DFT results

Formula & Case & Functional & ⁹¹Zr nuclear quadrupole coupling constant (NQCC) [MHz] & Site spin magnetisation (Voronoi-cell integration) [electrons] \\
\hline
m-ZrO$_{2}$ & F–Sc complex (F$_{O}$–Sc$_{Zr}$), charge +1, spin 1/2, on the O site with 3 Zr at a mean 2.09 Å, about C1 symmetry, nucleus: Zr with 7 O at 2.05 to 2.24 Å, 2.19 Å from the atom with the most spin & DD-PBE0 on HSE06 geometries & -25.6 & -0.014 \\